Calculated properties

| Compound | Symmetry | System | Method | Remark | Formation energy with the Fermi level at midgap [eV] |
|---|---|---|---|---|---|
| thortveitite-type Lu2Si2O7 | - | As substituting for Si, at the chemical potential limit most favorable to the defect | r2SCAN with HSE06 band edges | - | 0.94 |
| BaAgScS3 | #62 | Mn substituting for Sc, at the chemical potential limit most favorable to the defect | r2SCAN with HSE06 band edges | - | 0.21 |
| Y4Hf3O12 | #2 | N substituting for O, most favourable growth environment for this defect, position 2i, (x, y, z) = (0.48, 0.12, 0.41) | r2SCAN with HSE06 band edges | - | 1.27 |
| HfZr3O8 | P1 | Al on Hf's site, in the growth that favours it most | r2SCAN with HSE06 band edges | - | 0.98 |
| Ti3O3N2 | #63 | Cr substituting for Ti, 8f (0, 0.14, 0.55), at equilibrium with the competing phases the host would decompose into | r2SCAN with HSE06 band edges | - | 1.28 |
| MgSn2O5 | #63 | Sn-on-Mg antisite defect, at the chemical potential limit most favorable to the defect | r2SCAN with HSE06 band edges | further charges may be stable | -1.72 |
| Pb4Zr3TiO12 | P1 | Nb on Zr's site, site 1a at 0.14 0.69 0.37, in the growth that favours it most | r2SCAN with HSE06 band edges | - | -0.47 |
| xenotime YPO4 | I41/amd | Hf on Y's site, in the growth that favours it most | r2SCAN with HSE06 band edges | - | 0.44 |
| fergusonite LuNbO4 | #15 | Cl substituting for O, Wyckoff position 8f (0.17, 0.29, 0.66), at the chemical potential limit most favorable to the defect | r2SCAN with HSE06 band edges | further charges may be stable | 1.18 |
| Ca3WO6 | #148 | Cl substituting for O, Wyckoff position 18f (0.03, 0.19, 0.4), at the chemical potential limit most favorable to the defect | r2SCAN with HSE06 band edges | further charges may be stable | 0.22 |
| TiSiO4 | F-43m | Al on Ti's site, in the growth that favours it most | r2SCAN with HSE06 band edges | further charges may be stable | 0.56 |
| Zn4B6O13 | I-43m | Cl on O's site, site 2a at 0 0 0, in the growth that favours it most | r2SCAN with HSE06 band edges | further charges may be stable | 0.57 |